Formula; Space group; Case; Functional; Remark; Result
Mg3CaGeN4; No. 8; V_N center, Wyckoff position 2a at (0.73, 0, 0.33), chemical potentials set by the host's decomposition phases; r²SCAN with HSE06 band edges; further charges may be stable; formation energy ΔEf with the Fermi level at the center of the bandgap 1.55 eV
Ga7AlO12; P-1; -; r²SCAN with HSE06 band edges; -; "p-type pinning energy E_pin(p) − E_VBM 0.89 eV; n-type doping limit (E_CBM − EF) -0.51 eV"
Zn2SnSiN4; Pmn21; C on N's site, site 4b at 0.22 0.82 0.89; r²SCAN with HSE06 band edges; -; "zero-phonon line for electron capture in charge state 0 1.29 eV; reorganization energy for electron capture by the q = 0 defect 0.49 eV; average phonon energy for electron capture in charge state 0 63 meV; Huang–Rhys factor S (lower bound, electron capture, q = 0) 7.9; classical CC-diagram barrier to nonradiative electron trapping by a defect of charge 0 0.32 eV; emission maximum assuming radiative electron capture by a center of charge 0 0.80 eV"
CuLiCO3; No. 14; O_i center; r²SCAN with HSE06 band edges; further charges may be stable; "no. of unpaired electrons for defect charge -1 1; no. of unpaired electrons for defect charge -2 0.00"